First-principles data

hydroxylated α-cristobalite SiO2(101) (single silanols, 4.9 OH/nm²), reaction O-SiH2Me* + H2O → O-SiHMe(OH)* + H2 (co-reactant's ligand exchange; following O-H* + SiH3Me → O-SiH2Me* + H2; the grafted Si is bonded to one O of the surface), 1.63 nm² cell
functional: transition-state theory on r²SCAN+rVV10
remark: this method missed its lab check on barriers
decadic logarithm of the unimolecular rate constant (s⁻¹) for reaction of the adsorbed complex at 300 °C: 0.2
decadic logarithm of the unimolecular rate constant (s⁻¹) for reaction of the adsorbed complex at 400 °C: 1.6

H-saturated Si(100)-2×1 (two H per dimer, one on each Si), reaction Si-H* + SiH2(NMe2)2 → Si-SiH2(NMe2)* + HNMe2 (ligand exchange on a hydrogen-ended surface), 1.18 nm² cell
functional: transition-state theory on HSE06-D3(BJ)//r²SCAN+rVV10 with a CCSD(T) cluster correction
remark: not checked against measurements; a higher saddle may lie on the way
decadic logarithm of the unimolecular rate constant (s⁻¹) for reaction of the adsorbed complex at 100 °C: -4.4
decadic logarithm of the unimolecular rate constant (s⁻¹) for reaction of the adsorbed complex at 200 °C: -0.9
decadic logarithm of the unimolecular rate constant (s⁻¹) for reaction of the adsorbed complex at 300 °C: 1.4
decadic logarithm of the unimolecular rate constant (s⁻¹) for reaction of the adsorbed complex at 400 °C: 3.0

hydroxylated α-Al2O3(0001), with 5.1 terminal OH and 5.1 bridging OH per nm², reaction O-H* + Si2Cl6 → O-Si(SiCl3)Cl2* + HCl (first ligand exchange; SiCl3 = trichlorosilyl), 1.37 nm² cell
functional: transition-state theory on rev-vdW-DF2//r²SCAN+rVV10
remark: r2SCAN+rVV10 missed its lab check on barriers; a higher saddle may lie on the way
decadic logarithm of the unimolecular rate constant (s⁻¹) for reaction of the adsorbed complex at 300 °C: 10.5
decadic logarithm of the unimolecular rate constant (s⁻¹) for reaction of the adsorbed complex at 400 °C: 10.7

NH2/NH-terminated a-Si3N4 (4.3 NH2 nm⁻², 4.3 NH nm⁻²), etch step (*N)SiF3 + HCl(g) → *NH + SiClF3(g) (HCl breaking the last Si-N back bond; once the site has reacted with 2 HF), at the Si that starts bonded to F at 1.57, F at 1.58, F at 1.59 and N at 1.68 Å, whose 1.68 Å bond breaks, 1.16 nm² cell
functional: transition-state theory on HSE06-D3(BJ)//r²SCAN+rVV10
remark: r2SCAN+rVV10 missed its lab check on barriers; a higher saddle may lie on the way; a proton is already shared or passed in the adsorbed state; its edge-sharing tetrahedra may be unusually reactive; one patch of a glass that a learned potential made; one site of one small amorphous model; the reference surface relaxed to a lower form; the surface is metastable, as it has a lower form
decadic logarithm of the barrier-crossing rate constant in s⁻¹ from the adsorbed state at 25 °C: -40.6
decadic logarithm of the barrier-crossing rate constant in s⁻¹ from the adsorbed state at 250 °C: -17.7
decadic logarithm of the barrier-crossing rate constant in s⁻¹ from the adsorbed state at 600 °C: -5.4

Si0.5Ge0.5(100)(2×1) with two H per dimer (one on each atom), etch step (*GeH)(*Si)2Si(OH) + H2O(g) + H2O(g) → (*GeH)(*Si)Si(OH)2 + *SiH + H2O(g) (H2O breaking the Si-Si back bond, with a second H2O as the proton's relay), at the Si that starts bonded to O at 1.66, Si at 2.35, Si at 2.36 and Ge at 2.47 Å, whose 2.36 Å bond breaks, 1.22 nm² cell
functional: transition-state theory on rev-vdW-DF2//r²SCAN+rVV10
remark: r2SCAN+rVV10 missed its lab check on barriers; one random arrangement of the alloy
decadic logarithm of the barrier-crossing rate constant in s⁻¹ from the adsorbed state at 25 °C: -11.8
decadic logarithm of the barrier-crossing rate constant in s⁻¹ from the adsorbed state at 250 °C: -2.1
decadic logarithm of the barrier-crossing rate constant in s⁻¹ from the adsorbed state at 600 °C: 3.0